Calculated properties

A Si dangling bond (backed by two Ge and one O) with B in place of the Si (charge 0; 0.9 Å into the Si0.75Ge0.25 from the Si0.75Ge0.25/SiO2 interface at the channel's lower face; nearest its centre are B at 0.0 Å, O at 1.3 Å and Ge at 2.1 Å) in a stack of HfO<sub>2</sub>/SiO<sub>2</sub> on s-Si<sub>0.75</sub>Ge<sub>0.25</sub>(001) (pseudomorphic to Si) was studied in PBEsol on HSE06 geometries (remark: atoms' shifts narrowly missed their lab check; one small model of the interface; the alloy is an ordered stand-in), where its initial-state O 1s binding energy shift due to the defect, for a single atom 1.3 Å from the defect centre equals 0.62 eV, its mean initial-state Ge 2p core-level shift (CLS) in binding energy due to the defect for 2 atoms at 2.1 Å from its centre equals -0.05 eV, its initial-state Si 2p binding energy shift due to the defect, for a single atom 2.8 Å from the defect centre equals 0.21 eV, its initial-state Si 2p binding energy shift due to the defect, for a single atom 3.2 Å from the defect centre equals 0.00 eV, its initial-state Si 2p binding energy shift due to the defect, for a single atom 3.4 Å from the defect centre equals -0.02 eV and its defect-induced initial-state Si 2p binding-energy shift averaged over 2 atoms 3.8 Å from the defect center (lower-valued of 2 site types at that distance) equals -0.04 eV.
Within PBEsol on HSE06 geometries, interstitial H (charge +1; 0.1 Å into the amorphous SiO2 from the interface at the C face (000-1) of 4H-SiC; nearest its centre are H at 0.0 Å, N at 1.0 Å and O at 2.3 Å) in a stack of nitrided SiO<sub>2</sub>/4H-SiC (polar faces) (remark: atoms' shifts narrowly missed their lab check; one small model of the interface) is found to have an initial-state O 1s binding energy shift due to the defect, for a single atom 3.4 Å from the defect centre of 0.40 eV.
Within PBEsol on r²SCAN geometries, Ti on Al's site (2.2 Å into the amorphous Al2O3 from the electrode's outer plane; nearest its centre are Ti at 0.0 Å, O at 1.8 Å and O at 2.0 Å) in a stack of TiN(001)/a-Al<sub>2</sub>O<sub>3</sub>/TiN(001) MIM structure with 5.2 added oxygen atoms per nm² (remark: atoms' shifts narrowly missed their lab check; one small model of the interface; the stack has a lower, rebuilt form) is found to have an initial-state O 1s binding energy shift due to the defect, for a single atom 1.8 Å from the defect centre of 1.02 eV, a defect-induced initial-state O 1s binding-energy shift averaged over 3 atoms 2.0 Å from the defect center (lower-valued of 2 site types at that distance) of 0.27 eV, an initial-state O 1s core-electron binding energy shift (ΔCEBE) induced by the defect on one atom lying 2.0 Å from its centre, the higher in value of 2 classes at that radius of 0.35 eV, an initial-state N 1s binding energy shift due to the defect, for a single atom 2.3 Å from the defect centre of 0.30 eV, an initial-state Al 2p binding energy shift due to the defect, for a single atom 2.8 Å from the defect centre of 0.28 eV and an initial-state ΔBE(Al 2p) due to the defect (single atom, lower ΔBE of 2 site types 3.0 Å from defect center) of 0.09 eV.
Within PBEsol on HSE06 geometries, an O vacancy (charge 0; 0.5 Å into the amorphous Al2O3 from the interface; nearest its centre are Al at 1.6 Å, Zr at 1.8 Å and O at 2.2 Å) in a stack of a-ZrO<sub>2</sub> on a-Al<sub>2</sub>O<sub>3</sub> (remark: atoms' shifts narrowly missed their lab check; one small model of the interface) is found to have an initial-state O 1s binding energy shift due to the defect, for a single atom 3.4 Å from the defect centre of -0.15 eV, an initial-state O 1s binding energy shift due to the defect, for a single atom 3.5 Å from the defect centre of 0.02 eV, an initial-state O 1s binding energy shift due to the defect, for a single atom 3.6 Å from the defect centre of 0.01 eV, an initial-state Zr 3d binding energy shift due to the defect, for a single atom 3.6 Å from the defect centre of -0.03 eV and an initial-state Al 2p binding energy shift due to the defect, for a single atom 3.7 Å from the defect centre of 0.14 eV.